Simulation summary

crystal & case & method & remark & weakening of adsorption relative to the clean surface (positive if weaker) [eV] \\
\hline
MoOI3 adsorbed on Mo(110) with an O precoverage of 8.0 nm⁻² & A = 1.12 nm² & rev-vdW-DF2 & this method missed its lab check on clean surfaces; the layer rearranges into a higher form than its reference, and a lower one may exist; an adsorbed state may be short-lived & 2.26 \\
H2O coadsorbed with acac on Ru(10-15) (acac preadsorbed at 1.8 nm⁻²) & 1.69 nm² cell, acac: acetylacetonate & optB88-vdW//rev-vdW-DF2 & the same calculation in rev-vdW-DF2 missed its lab check on clean surfaces; the clean surface's cell may differ in width & -0.38 \\